First-principles data

PBEsol gives the (001) surface plane of CoNi4 intermetallic in I4/m (5.2 Å thick) a DOS near E_F (about ±0.2 eV) of 1.418 states/eV per atom, a spin polarization near the Fermi level of -72.25 % and a largest local spin magnetic moment μ_spin of 1.970 μB.